formula  space group  functional  remark  alloy formation enthalpy from the P4̄m2 parent compounds CuInS₂ and CuFeS₂ [meV/atom]
Cu3InFe2S6  C2  HSE06 hybrid DFT  not the ground state; doubtful: it includes the strain energy of another functional's geometry  -333.6